DFT results

| Crystal | Method | Remark | Dissociation energy D_0 [eV] |
|---|---|---|---|
| gas-phase dissociation MoCl4(PMe3)⁻ → MoCl4⁻ + PMe3 | ωB97M-V//ωB97X-D3(BJ) | not checked against measurements; far from the other functionals | 1.34 |
| gas-phase dissociation AsMe2(NCO)⁻ (in loosely held pieces) → AsMe(NCO) + CH3⁻ | ωB97M-V//ωB97X-D3(BJ) | not checked against measurements | 3.05 |
| WCl4(OH2)⁻ + O dissociation channel of isolated WOCl4(OH2)⁻ | ωB97M-V//ωB97X-D3(BJ) | not checked against measurements | 7.09 |
| gas-phase dissociation Zn(NEt2)2⁻ → Zn(NEt2) + NEt2⁻ | ωB97M-V//ωB97X-D3(BJ) | not checked against measurements; the ion is at best metastable | 2.23 |